Simulation summary

ordered In<sub>0.25</sub>Ga<sub>0.75</sub>Te (#156), Cd replacing In, 1 in 4
functional: PET-MAD-S 1.6 (machine-learned potential)
remark: doubtful: it includes the strain energy of another functional's geometry
energy of substitution: 0.6 eV

In<sub>2</sub>Ga<sub>2</sub>AlP<sub>5</sub> (#160), Si replacing P (next to 1 Ga and 3 In), 5% Si
functional: r²SCAN
remark: doubtful: the moment doesn't fit the electron count, so bands are partly filled on this k-mesh
total magnetization of the cell: 0.557 Bohr magnetons
largest atomic spin magnetic moment: 0.088 Bohr magnetons

SiGe<sub>5</sub>C<sub>6</sub>(10-10) (#157), 9.5 Å film
functional: HSE06
conduction band minimum below the vacuum level: 4.0 eV

As<sub>4</sub>P<sub>3</sub>I<sub>3</sub>, isolated sheet
functional: PBE
remark: doubtful
ionization potential: 5.3 eV